Calculated properties

formula; space group; case; theory; remark; result
Cl on the Mo site at the (103)[010] symmetric tilt grain boundary in C11b MoSi2; -; one solute atom per 0.99 nm²; RPBE; not checked against measurements; min E_seg vs. substitutional solute in bulk MoSi2 (E_seg < 0: segregation favored) -0.88 eV
rhombohedral Bi2Se3; R-3m; interstitial Si; HSE06 hybrid DFT; "a lower state may be missing; spin-orbit coupling matters here, and is left out; this method missed its lab check"; "charge-state transition level (2+/4+) referenced to the VBM 0.67 eV; charge-state transition level (2+/4+) under the CBM 0.17 eV"
InGaZnO4; -; recoiling O atom, layered, Ga/Zn-ordered structure, axes b < a < c, bonded to 1 Ga and 3 In, 182-atom cell at 0 K, kicked about 3° off [100], 62° from pointing at a bonded neighbour, on a line that passes 0.9 Å from the In atom 3.9 Å ahead, one trajectory after a recoil of 14.3 eV; r2SCAN molecular dynamics; "may be off, as a trajectory didn't conserve energy well; may depend on the k-points and the cell's size"; "potential energy relative to the perfect crystal at 28.67 fs 9.96 eV; potential energy relative to the perfect crystal at 41.55 fs 9.87 eV; potential energy relative to the perfect crystal at 63 fs 10.88 eV; potential energy relative to the perfect crystal at 95.78 fs 10.57 eV; potential energy relative to the perfect crystal at 140.78 fs 9.92 eV; potential energy relative to the perfect crystal at 208.27 fs 9.35 eV"
aqueous cleavage of the Si-As bond of SiF3-AsH2 (a cluster model of arsenic-doped silicon) by water; -; 3 further explicit waters, in pure water, associative path; LC-ωPBE-D3(BJ)/SMD//B3LYP-D4; "this method missed its lab check; the change with temperature is unreliable"; "log10 of the Eyring rate constant per bond (s⁻¹) in pure water at 80 °C 5.4; log10 of the Eyring rate constant per bond (s⁻¹) in pure water at 160 °C 5.3"
P-site vacancy close to the HfO2/InP(001) interface (In-terminated substrate); -; 8.0 Å into the InP from interface 1, the upper cation-terminated (001) face of InP against HfO2, at a site bonded to 4 In; HISS; "one site in one model; not converged with the cell's size; the same calculation in HSE06 missed its lab check"; "effective correlation energy U (negative for negative-U behavior), charge state +2 -0.36 eV; effective correlation energy U (negative for negative-U behavior), charge state +1 1.17 eV; effective correlation energy U (negative for negative-U behavior), charge state 0 -0.22 eV"
InN (10-10) surface, otherwise clean; -; "reaction CH3* → CH2* + H* (decomposition of an adsorbed fragment; the group's H moves to a surface N atom that is three or more bonds from its site, and its C atom bonds to a surface In atom that is two bonds from its site) at two bonded surface atoms (In-CH3 and N-H), 1.61 nm² cell"; r2SCAN+rVV10; not checked against measurements; "energy of reaction 0.17 eV; E_rxn to the product, at the best site located -0.75 eV"
AlN (aluminum nitride); -; Co at the Al position (CoAl), net spin 4 μB at charge 0 and 3 μB at charge -1; HISS + one-dimensional multiphonon theory with HSE06 coupling; "from an extrapolated curve; other routes probably dominate; depends on where the coupling is taken; such values missed their lab check badly, and real capture can be far faster"; hole capture cross section by direct multiphonon emission at room temperature for the defect in charge state -1 5.9e-21 cm²
amorphous In-Ga oxide (In:Ga = 1:5); -; "O atom (bonded to 3 Ga; 3.87 Å from the defect) at interstitial H (charge -1; as H on metal; nearest metals Ga at 1.5 Å, Ga at 2.7 Å, Ga at 2.8 Å, Ga at 2.9 Å and Ga at 3.1 Å)"; HSE06 on r2SCAN geometries; "such values missed their lab check; a learned potential made the glass; usually not the lowest form at this charge"; NQCC C_Q for ¹⁷O 5.56 MHz
isolated slab with 6 metal-atom layers built from bulk ferroelectric Pca21 ZrO2 in the (111) orientation; -; polar axis c, with 1 × (OH⁻ added on the positive face and H⁺ added on the negative face), doped with 1 Sr for Zr and 1 O vacancy per 46 Å² cell, dopants in the middle layers; LDA on r2SCAN+rVV10 geometries; "not checked against measurements; the doped film is only metastable"; dopant solution energy (rocksalt SrO consumed, monoclinic ZrO2 formed) 1.146 eV per Sr
C; Fd-3m; Cr on C's site, charge -1, spin 1/2, about D2d symmetry, nucleus: C with 4 C at 1.54 to 1.56 Å, 2.95 Å from the atom with the most spin, mean of 8 alike; HSE06 hybrid DFT; -; "principal ¹³C hyperfine coupling constant of smallest magnitude 0.13 MHz; intermediate-magnitude principal value of the ¹³C hyperfine tensor -2.11 MHz; ¹³C hyperfine principal value A_zz (largest in magnitude) -2.29 MHz; core-polarization contribution to the ¹³C isotropic hyperfine coupling constant 0.14 MHz"
hydroxylated α-Al2O3 (0001) facet with bridge-bonded OH at a surface concentration of 15.3/nm²; -; "O atom (in C6H14O3V; bonded to V; accepting an H bond from O) of the adsorbed product of the step O-H* + VO(OiPr)3 → O-VO(OiPr)2* + iPrOH, coverage 0.73 per nm²"; r2SCAN on r2SCAN+rVV10 geometries; the product may have lower forms; ground-state q_Bader(O) -0.82 e
an O vacancy near the interface of Al2SiO5 on GaN(0001); -; 3.3 Å into the amorphous Al2SiO5 from interface 2, the N face, (000-1), of GaN against Al2SiO5, at a site bonded to 1 Al + 1 Si; HISS; "one site in one model; a nearby site is lower; a lower state of another sort isn't counted; includes a wider rearrangement of the stack; a lower structure may be missing; the same calculation in HSE06 missed its lab check"; (+2/0) charge transition level above the VBM of GaN 3.11 eV